{"formula": "mitrofanovite Pt₃Te₄", "xc": "r2SCAN+rVV10", "1D u_rms(Pt) at 0 K [angstrom]": 0.030, "1D u_rms(Te) at 0 K [angstrom]": 0.035}
{"formula": "UO₂(SeO₃)", "sg": "P2₁/m", "xc": "r2SCAN+rVV10 and r2SCAN", "frequency of the most intense Raman mode [cm-1]": 809, "percentage of the total Raman spectral area in the strongest line": 38, "scattering efficiency of the strongest Raman-active phonon [×10⁻⁹ per cm per sr]": 900, "summed Raman efficiency ΣS_i (all peaks) [×10⁻⁹ per cm per sr]": 2400, "isotropic average of the electronic dielectric tensor": 3.90}
{"formula": "Pb2B2O5", "sg": "P1", "xc": "r2SCAN", "remark": "signs depend on the cell's orientation", "d33 coefficient for second-harmonic generation [pm/V]": -3.58, "d31 coefficient for second-harmonic generation [pm/V]": 2.40, "d13 coefficient for second-harmonic generation [pm/V]": 2.37, "d14 coefficient for second-harmonic generation [pm/V]": 1.75, "d12 coefficient for second-harmonic generation [pm/V]": -1.34, "d16 coefficient for second-harmonic generation [pm/V]": 1.22}
{"formula": "defect chalcopyrite HgAl₂Se₄", "xc": "r2SCAN", "energy above the ground-state hull [meV per atom]": 0.0, "E_coh per atom [eV per atom]": 3.37, "theoretical density [g/cm³]": 5.19, "formation energy with SOC [eV per atom]": -0.831, "measured": "HgAl2Se4 (spinel, Fd-3m): density = 6.06 g/cm³ (metastable high-pressure phase, X-ray density)"}
{"formula": "CdAl4O7", "sg": "C2/c", "case": "electrons", "xc": "r2SCAN with spin–orbit coupling", "maximum PF/τ at 300 K [×10¹⁰ W/(m K² s)]": 2.7, "maximum PF/τ at 600 K [×10¹⁰ W/(m K² s)]": 7.5, "maximum PF/τ at 900 K [×10¹⁰ W/(m K² s)]": 13}
{"formula": "Ba₃GdInS₆", "sg": "R3̄c", "case": "for T = 600 K", "xc": "r2SCAN+rVV10", "heat-carrier mean free path (median) [nm]": 17, "median group velocity of heat-carrying phonons [km s⁻¹]": 2.3, "median τ_ph (heat carriers) [ps]": 6.2}
{"formula": "Cu₂CdSnSe₂S₂", "sg": "C2", "case": "for T = 300 K", "xc": "r2SCAN", "heat-carrier mean free path (median) [nm]": 170, "median group velocity of heat-carrying phonons [km s⁻¹]": 2.1, "median τ_ph (heat carriers) [ps]": 56}
{"formula": "ThRuSi3", "sg": "I4mm", "xc": "r2SCAN", "T_c using a Morel–Anderson pseudopotential μ* of 0.10 [K]": 0.50, "T_c using a Morel–Anderson pseudopotential μ* of 0.16 [K]": 0.00}
{"formula": "Zn₃BeO₄", "sg": "I4̄2m", "xc": "r2SCAN", "ordinary refractive index": 1.973, "n (E ∥ c)": 1.972}
{"formula": "Ir₃Ge₇", "sg": "Im3̄m", "case": "for T = 300 K", "xc": "r2SCAN", "size of cubic forces relative to harmonic forces in per cent for classical thermal motion": 16, "percentage contribution of four-phonon processes to the scattering of heat-carrying phonons": 3, "100 × κ_C/(κ_P + κ_C)": 5}
{"formula": "MnTa₂Se₄", "sg": "C2/m", "case": "for T = 300 K", "xc": "r2SCAN", "median heat-carrier speed in the most thermally conductive direction [km s⁻¹]": 1.5, "median heat-carrier lifetime in the most thermally conductive direction [ps]": 8.2}
{"formula": "Ca₂MgS₃", "sg": "Immm", "xc": "r2SCAN", "remark": "without LO-TO splitting", "maximum zone-center phonon frequency (no LO-TO splitting) [cm-1]": 283}
{"formula": "ilmenite-type ZnGeO₃", "xc": "r2SCAN", "rms deviation of oxygen atoms from their equilibrium positions along one axis at 0 K [pm]": 5.1, "rms deviation of oxygen atoms from their equilibrium positions along one axis at 300 K [pm]": 7.0, "rms deviation of zinc atoms from their equilibrium positions along one axis at 0 K [pm]": 4.1, "rms deviation of zinc atoms from their equilibrium positions along one axis at 300 K [pm]": 7.6, "rms deviation of germanium atoms from their equilibrium positions along one axis at 0 K [pm]": 3.3, "rms deviation of germanium atoms from their equilibrium positions along one axis at 300 K [pm]": 5.9}
{"formula": "LaInTeO₆", "sg": "P312", "xc": "r2SCAN", "largest thickness-shear coupling k² [%]": 1.4, "maximum clamped-film piezoelectric constant e_31,f [C/m2]": 0.50, "largest piezoelectric energy harvesting (PEH) figure of merit [GPa]": 2.1}
{"formula": "Tb2Ti2O7", "sg": "Fd-3m", "case": "holes", "xc": "r2SCAN with spin–orbit coupling", "maximum PF/τ at 300 K [×10¹⁰ W/(m K² s)]": 36, "maximum PF/τ at 600 K [×10¹⁰ W/(m K² s)]": 54, "maximum PF/τ at 900 K [×10¹⁰ W/(m K² s)]": 53}
{"formula": "ZnMnCr₂O₆", "sg": "R3", "xc": "r2SCAN+U", "1D u_rms(Zn) at 298 K [angstrom]": 0.074, "1D u_rms(Mn) at 298 K [angstrom]": 0.052, "1D u_rms(Cr) at 298 K [angstrom]": 0.053, "1D u_rms(O) at 298 K [angstrom]": 0.066}